Computed values

Calculations on a neutral O interstitial in NaAuO2 in Cmcm (48-atom cell, from the pure elements) with optB88-vdW (remark: doubtful: it includes the strain energy of another functional's geometry) yield an E_f of 0.7 eV.
Calculations on a neutral missing Sb atom (site 3 of 8) in InGa6AlSb8 (indium gallium aluminum antimonide) in P1, no. 1 (32-atom cell, chemical potentials of the pure elements) with TM (remark: doubtful: it includes the strain energy of another functional's geometry) yield an E_f of 2.7 eV.
Calculations on a neutral native S interstitial in Mn2Cr3AlS8 (manganese chromium aluminum sulfide) in R-3m, no. 166 (28-atom cell, chemical potentials of the pure elements) with r2SCAN meta-GGA yield an E_f of 2.0 eV.
With DFT (PBEsol), we obtain for a neutral missing Ti atom (13-fold site) in intermetallic Ti4CoPd in P4/mmm, no. 123 (24-atom cell, chemical potentials of the pure elements) an E_f of 3.5 eV.
Calculations on a neutral missing Sn atom (site 2 of 3) in intermetallic La2Ir3PtSn4 in P-4m2, no. 115 (30-atom cell, chemical potentials of the pure elements) with DFT (PBEsol) yield an E_f of 2.9 eV.
With PET-MAD-S 1.6 (machine-learned potential), we obtain for a neutral Ge antisite on the Cu site (12-fold site) in Ti3Cu4Ge2 (titanium copper germanide) in P31m, no. 157 (27-atom cell, chemical potentials of the pure elements) an E_f of 0.4 eV.
Calculations on a neutral missing Nb atom (site 2 of 5) in intermetallic Nb14WZn in P4/mmm, no. 123 (32-atom cell, chemical potentials of the pure elements) with HSE06 hybrid DFT (remark: doubtful: it includes the strain energy of another functional's geometry) yield an E_f of 2.7 eV.
With DFT (PBEsol), we obtain for a neutral Sc-on-Ir antisite in Sc2IrCu in Fm-3m (32-atom cell, from the pure elements) an E_f of 3.1 eV.
With rSCAN, we obtain for a neutral missing Hf atom in VHfTaC3 (vanadium hafnium tantalum carbide) in P3m1, no. 156 (24-atom cell, chemical potentials of the pure elements) (remark: doubtful: it includes the strain energy of another functional's geometry) an E_f of 6.8 eV.
Calculations on neutral interstitial H in MgCdZn8Te10 (magnesium cadmium zinc telluride) in P1, no. 1 (40-atom cell, chemical potentials of the pure elements) with DFT (PBEsol) (remark: doubtful) yield an E_f of 1.7 eV.
With HSE06 hybrid DFT, we obtain for a neutral Mg interstitial in Mg3Zr in P4/mmm (32-atom cell, Zr-rich) (remark: doubtful: it includes the strain energy of another functional's geometry) an E_f of 2.4 eV.
With DFT-LDA, we obtain for a neutral Si antisite on the Al site in Sc3MnAl3Si2 (scandium manganese aluminum silicide) in P31m, no. 157 (27-atom cell, chemical potentials of the pure elements) (remark: not the ground state; doubtful: it includes the strain energy of another functional's geometry) an E_f of -0.2 eV.
With HSE06 hybrid DFT, we obtain for neutral interstitial H in Mo3Ni2N (molybdenum nickel nitride) in P4_132, no. 213 (24-atom cell, chemical potentials of the pure elements) (remark: doubtful: it includes the strain energy of another functional's geometry) an E_f of 0.0 eV.
With HSE06 hybrid DFT, we obtain for a neutral native Se interstitial in KCr5Se8 (potassium chromium selenide) in C2/m, no. 12 (28-atom cell, chemical potentials of the pure elements) (remark: doubtful: it includes the strain energy of another functional's geometry) an E_f of 2.1 eV.
With DFT-LDA, we obtain for neutral interstitial C in Ti3B2 (titanium boride) in P4/mbm, no. 127 (supercell size: 30 atoms, chemical potential limit: B-rich) (remark: doubtful: it includes the strain energy of another functional's geometry) an E_f of -0.6 eV.
With r2SCAN+rVV10, we obtain for a neutral S antisite on the Te site in PtZrS3Te in P3m1, no. 156 (24-atom cell, chemical potentials of the pure elements) an E_f of -0.4 eV.